## LaWO3N [Cc]
r2SCAN+rVV10 results
formation energy: -2.59 eV per atom

## Cs2Ba3Cu2Sb2S10 [C2/m]
r2SCAN+rVV10 results
volume per atom: 26.3 Å^3/atom

## HfTa4VO3 [Pmn21]
PBE results
volume per atom: 14.5 Å^3/atom

## Tb2O3 [C2/m], gap: HSE06, wavelength: 589, thickness: 500
PBE with independent particles and HSE06's gap, at 589 nm results
remark: 4f levels left out
refractive index n at 589 nm (below the direct band gap): 2.05
birefringence Δn at 589 nm for a photon energy below the direct gap: 0.043